formula & symmetry & method & result \\
\hline
NbCaF$_{6}$ & No. 2 & r²SCAN & Curie temperature T$_{C}$ 0.83 K; T$_{ord}$ (mean field) 1.2 K; θ$_{CW}$ 1.2 K; energy span of the magnon dispersion 1.1 meV; magnon stiffness constant D 2.3 meV Å²; exchange stiffness 0.01 pJ/m \\
Hf$_{2}$InBa$_{3}$O$_{9}$ & No. 164 & r²SCAN & Curie temperature T$_{C}$ 77 K; T$_{ord}$ (mean field) 98 K; θ$_{CW}$ 98 K; energy span of the magnon dispersion 620 meV \\